Simulation summary

When ordered Ge₀.₅Si₀.₅O₂(110) (#20) (film thickness 15.2 Å) is calculated with PBE+D3, the VBM depth below vacuum is 8.18 eV.